| formula | case | theory | remark | min. Al-O bond distance [Å] | Al-O bond length (max) [Å] |
|---|---|---|---|---|---|
| bare α-Al2O3(0001) | surface Al atom (bonded to 5 O; 1.5 Å below the adsorbate-free surface's top heavy atom) beside reacted SiHMe3 (split into C2H7Si (on Al and O) and CH3 (on Al)), coverage 0.73 per nm² | r²SCAN+rVV10 | other products may be lower | 1.82 | 1.88 |